DFT results

Within PBEsol on r2SCAN geometries, Ag in solid solution in ScAl [Pm-3m] (rich limits from the elemental reference phases or the onset of spontaneous vacancy formation, neglecting secondary compound phases) (remark: the same calculation in r2SCAN missed its lab check; this route is in doubt) is found to have an equilibrium activation energy of diffusion by Sc vacancies, from its most stable site (Sc-rich) of 4.21 eV, an equilibrium activation energy of diffusion by Al vacancies, from its most stable site (Sc-rich) of 3.14 eV, an equilibrium activation energy of diffusion by Sc vacancies, from its most stable site (Al-rich) of 1.91 eV and an equilibrium activation energy of diffusion by Al vacancies, from its most stable site (Al-rich) of 4.56 eV.
An O atom (neighbours Ga at 1.86 Å (which has 4 O), Ga at 1.87 Å (5 O), Zn at 2.13 Å (4 O), In at 2.57 Å (7 O); 2.49 Å from the defect) at interstitial H (charge -1; as H on metal; nearest metals Zn at 1.7 Å, Ga at 1.9 Å, Zn at 2.4 Å, Ga at 2.5 Å and In at 3.4 Å) in a-InGaZnO (In:Ga:Zn = 1:2:1) was studied in HSE06 on r2SCAN geometries (remark: such values missed their lab check; a learned potential made the glass; usually not the lowest form at this charge), where its quadrupole coupling C_Q of ¹⁷O equals 2.96 MHz and its field-gradient asymmetry η equals 0.76.